Calculated properties

r2SCAN+rVV10 on rev-vdW-DF2 geometries gives an ordered monolayer of the amine C10H6F17N (R-NH2 → RNH2*, R = 1H,1H,2H,2H-perfluorodecyl) on clean rutile GeO2(110) (remark: not checked against measurements; sensitive to the slab's thickness; a small difference, which magnifies errors) a reaction energy per added molecule (on going from 2.24 to 2.80 per nm², negative if favourable) of -2.6 eV and a reaction energy per added molecule (on going from 2.80 to 3.74 per nm², negative if favourable) of -1.6 eV.
PBEsol on r2SCAN geometries gives an extra Au atom in amorphous Al2O3 (charge 0, mean over cells' lowest sites) (remark: not checked against measurements; a learned potential made the glass) a solution energy (against bulk Au) of 2.97 eV and a solution energy (against a free Au atom) of -0.76 eV.